Computed values

Pt₂CuAl (space group Pmmm) was studied in DFT (r2SCAN), where its density of states within about 0.4 eV of the Fermi level equals 0.233 states/eV per atom, its shear modulus (Hill average) equals 81.31 GPa, its Young's modulus (Hill average) equals 216.7 GPa, its Poisson's ratio (Hill average) equals 0.333, its longitudinal speed of sound in a polycrystal equals 4.727 km/s and its transverse speed of sound in a polycrystal equals 2.367 km/s.

BaSnS₃ (space group Pnma) was studied in DFT-PBEsol, where its energy of formation equals -1.14 eV per atom.

Within DFT (r2SCAN), a CrIr₂(001) slab (space group Cmcm) (6.4 Å film) is found to have a density of states within about 0.2 eV of the Fermi level of 0.856 states/eV per atom.

Within DFT-PBEsol, Y6FeSn2 (space group P-62m) is found to have an elastic constant C13 of 47.59 GPa, an elastic constant C33 of 72.04 GPa, an elastic constant C44 of 43.95 GPa, a largest spin moment on one atom of 1.464 μB, a Poisson's ratio (Hill average) of 0.268 and a longitudinal speed of sound in a polycrystal of 4.186 km/s.

Substitutional Lu on the Sr site (LuSr) in ordered Sr₀.₅Ca₀.₅Te₂ (space group P4/nbm) (25% Lu) was studied in hybrid DFT (HSE06), where its calculated widest gap near the Fermi level equals 0.613 eV and its calculated gap between filled and empty levels equals 0.000 eV.

Substitutional Fe on the Cu site (FeCu) in chalcopyrite copper aluminum diselenide (1 in 8) was studied in DFT (r2SCAN), where its net spin moment of the cell equals 3 μB and its largest spin moment on one atom equals 2.751 μB.

Ga₅N₂As₂Sb (space group R3m) was studied in r2SCAN+D3(BJ), where its energy of formation equals -0.08 eV per atom.

Within MACE-MPA-0 (machine-learned potential), ordered Al₀.₅In₀.₅As₀.₂₅Sb₀.₇₅ (space group C2) is found to have a bulk modulus of 48 GPa.

Within DFT (r2SCAN), a neutral Mg vacancy (site 2 of 2) in Mg2Cd4HgSe7 (space group R3m) (42-atom cell) (remark: doubtful: the moment doesn't fit the electron count, so bands are partly filled on this k-mesh) is found to have a net spin moment of the cell of 1.598 μB and a largest spin moment on one atom of 0.279 μB.

Within MEAM (force field), a Pd₃Ni₄(112̄0) slab (space group R3m) (5.2 Å film) is found to have a surface energy of 1.71 J/m².

A sheet of CaSn2S5 (space group Pmmn) (3 layers) was studied in r2SCAN+rVV10, where its ionization potential equals 6.59 eV.

The neutral H interstitial (Hᵢ) in lithium hexafluorohafnate (space group P3̄1m) (27-atom cell) was studied in TM, where its net spin moment of the cell equals 1 μB.

a ScMnGe(100) slab (space group P4/nmm) (9.5 Å film) was studied in DFT (r2SCAN) (remark: doubtful), where its work function equals 3.74 eV.

Substitutional Au on the Mo site (AuMo) in γ-molybdenum monocarbide (space group P6̄m2) (1 in 18) was studied in hybrid DFT (HSE06), where its substitution energy equals 5.65 eV.

BaLaPd₂Sb₂ (space group P3̄m1) was studied in DFT (r2SCAN), where its lattice constant a equals 4.607 Å and its lattice constant c equals 9.115 Å.

ordered W₀.₂₅Mo₀.₇₅Ru (space group P6̄m2) was studied in DFT (r2SCAN), where its lattice constant a equals 2.756 Å, its lattice constant c equals 17.73 Å, its density equals 12.47 g/cm³, its mean distance to the nearest neighbour equals 2.724 Å and its shortest distance between two atoms equals 2.719 Å.

Within DFT (LDA), a Cu₇Al₃(100) slab (space group C2/m) (12.8 Å film) is found to have a work function of 4.43 eV.

Within DSH+SOC, RuPS (space group P21/c) is found to have a calculated widest gap near the Fermi level of 1.185 eV and a calculated gap between filled and empty levels of 1.185 eV.

Within DFT-PBEsol, Hf₂ZrNi₄As₄ (space group I4̄2m) is found to have a volume of 16.9 Å³ per atom.

TiAuCuIn (space group F4̄3m) was studied in EV93, where its density of states within about 0.2 eV of the Fermi level equals 0.556 states/eV per atom and its mean Fermi velocity equals 3.774 10⁵ m/s.

Within HSEsol, a Zr₂Ta₃Ge₄(010) slab (space group P2₁/c) (3.5 Å film) is found to have a work function of 4.18 eV.

Within DFT (LDA), the (100) surface of K2NaSbO4 (space group I-4) (12.2 Å film) is found to have a calculated band gap of 2.49 eV.

A neutral Zn antisite on the Co site (ZnCo) in SrCoZnP (space group P4/nmm) (32-atom cell, from the pure elements) was studied in DFT (r2SCAN), where its defect formation energy equals 1.27 eV.

VTaO₄ (space group P2₁/c) was studied in DFT-PBEsol (remark: without LO-TO splitting), where its top optical phonon equals 824 cm⁻¹.